First-principles data

formula; case; theory; remark; result
amorphous InGaZnO_x (In/Ga/Zn molar ratio 1/1/4); "O atom (bonded to 1 Ga and 2 Zn; to 1 Ga and 3 Zn without the defect; 1.57 Å from the defect) at interstitial H (charge +1; as a hydroxyl; nearest metals Zn at 2.3 Å, Zn at 2.4 Å, Zn at 2.4 Å, In at 2.5 Å and Zn at 2.6 Å)"; HSE06 on r2SCAN geometries; "such values missed their lab check; a learned potential made the glass; includes a lasting rearrangement of the glass"; C_Q(¹⁷O) 3.72 MHz
amorphous ternary oxide containing indium and zinc in a mole ratio of 1 to 5; "O atom (bonded to 1 In and 3 Zn; 3.99 Å from the defect) at an O vacancy holding one H (charge -1; as H on metal; the missing O was bonded to 4 Zn; nearest metals Zn at 1.8 Å, Zn at 1.9 Å, Zn at 2.2 Å, Zn at 2.8 Å and Zn at 3.4 Å)"; HSE06 on r2SCAN geometries; "such values missed their lab check; a learned potential made the glass; it may ionize in a larger cell; metals trap two of the electrons, and in HSE06 such forms are almost never as stable as charge +1; the sign means little, as η is near 1"; C_Q(¹⁷O) 2.52 MHz
amorphous InGaZnO_x (In/Ga/Zn molar ratio 2/2/1); "O atom (bonded to 1 In and 2 Ga; to 2 In and 2 Ga without the defect; 2.91 Å from the defect) at interstitial H (charge +1; as a hydroxyl; nearest metals Ga at 2.5 Å, Ga at 2.5 Å, In at 2.6 Å, Ga at 2.7 Å and In at 3.1 Å)"; HSE06 on r2SCAN geometries; "such values missed their lab check; a learned potential made the glass"; C_Q(¹⁷O) 5.34 MHz
amorphous In-Ga-Zn oxide (In:Ga:Zn = 1:3:2); O atom (bonded to 2 Ga and 1 Zn at 1.86 to 2.04 Å), defect-free, quenched sample 4; LAK on r2SCAN geometries; "such values missed their lab check; a learned potential made the glass"; C_Q(¹⁷O) -5.88 MHz
amorphous InGaZnO4 (cooled at 270 K/ps); "O atom (bonded to 2 In and 1 Ga; to 3 In and 1 Ga without the defect; 3.66 Å from the defect) at interstitial H (charge +1; as a hydroxyl; nearest metals Ga at 2.4 Å, Ga at 2.6 Å, In at 2.7 Å, In at 2.8 Å and Ga at 2.9 Å)"; HSE06 on r2SCAN geometries; "such values missed their lab check; a learned potential made the glass"; C_Q(¹⁷O) 3.74 MHz
amorphous In-Ga-Zn oxide (In:Ga:Zn = 2:1:1); "O atom (bonded to 2 In, 1 Ga and 1 Zn; 3.60 Å from the defect) at an O vacancy (charge 0; the missing O was bonded to 3 In and 1 Zn; nearest metals Zn at 1.8 Å, In at 1.9 Å, In at 2.1 Å, In at 2.2 Å and In at 3.6 Å)"; HSE06 on r2SCAN geometries; "such values missed their lab check; a learned potential made the glass; includes a lasting rearrangement of the glass"; C_Q(¹⁷O) 1.45 MHz
amorphous InGaZnO_x (In/Ga/Zn molar ratio 1/2/1); "O atom (bonded to 1 Ga and 3 Zn; 3.54 Å from the defect) at an O vacancy holding one H (charge -1; as H on metal; the missing O was bonded to 1 In, 1 Ga and 1 Zn; nearest metals Ga at 1.7 Å, In at 2.1 Å, Zn at 2.5 Å, Ga at 2.9 Å and Ga at 3.1 Å)"; LAK on r2SCAN geometries; "such values missed their lab check; a learned potential made the glass; it may ionize in a larger cell; metals trap two of the electrons, and in HSE06 such forms are almost never as stable as charge +1"; C_Q(¹⁷O) -3.24 MHz
amorphous InGaZnO_x (In/Ga/Zn molar ratio 1/1/2); "O atom (neighbours Ga at 1.82 Å (which has 4 O), Ga at 1.86 Å (4 O), Ga at 2.26 Å (6 O); 3.68 Å from the defect) at an O vacancy holding one H (charge +1; as H on metal; the missing O was bonded to 1 In and 2 Zn; nearest metals Zn at 1.8 Å, In at 2.0 Å, Zn at 2.8 Å, Zn at 2.9 Å and Zn at 3.0 Å)"; HSE06 on r2SCAN geometries; "such values missed their lab check; a learned potential made the glass"; "C_Q(¹⁷O) 5.63 MHz; η (EFG) 0.55"